## Ag3 Mg4 (#139)
r²SCAN results
net magnetization: 0.00 Bohr magnetons per atom

## Sn6I5Cl7 (Pmn21)
rev-vdW-DF2 results
net magnetization: 0.00 Bohr magnetons per atom